Simulation summary

orthorhombic Zr6Rh5Cu [Immm, #71] by DFT (r2SCAN) → absorption of a small sphere in water (400 to 700 nm) 20 μm²/μm³, absorption of a small sphere in water (700 to 1350 nm) 5.0 μm²/μm³
Pd6Ge2Si [P-62m] by DFT (r2SCAN) → absorption of a small sphere in water (400 to 700 nm) 14 μm²/μm³, absorption of a small sphere in water (700 to 1350 nm) 6.0 μm²/μm³
monoclinic Zr4ON [C2/c, #15] by DFT (r2SCAN) → absorption of a small sphere in water (400 to 700 nm) 17 μm²/μm³, absorption of a small sphere in water (700 to 1350 nm) 5.5 μm²/μm³
Y6ZnSe5 [C2/m] by DFT (r2SCAN) → absorption of a small sphere in water (400 to 700 nm) 28 μm²/μm³, absorption of a small sphere in water (700 to 1350 nm) 11 μm²/μm³
1T-MoS2 [P-3m1] by r²SCAN+rVV10 → absorption of a small sphere in water (400 to 700 nm) 18 μm²/μm³, absorption of a small sphere in water (700 to 1350 nm) 6.8 μm²/μm³
tetragonal Fe2NiAl4 [I4/mmm, #139] by DFT (r2SCAN) → absorption of a small sphere in water (400 to 700 nm) 18 μm²/μm³, absorption of a small sphere in water (700 to 1350 nm) 3.4 μm²/μm³
312 MAX phase Ti3GeC2 by DFT (r2SCAN) → absorption of a small sphere in water (400 to 700 nm) 13 μm²/μm³, absorption of a small sphere in water (700 to 1350 nm) 4.8 μm²/μm³
cubic Ba3Pd4Ga4 [I-43m, #217] by DFT (r2SCAN) → absorption of a small sphere in water (400 to 700 nm) 25 μm²/μm³, absorption of a small sphere in water (700 to 1350 nm) 6.6 μm²/μm³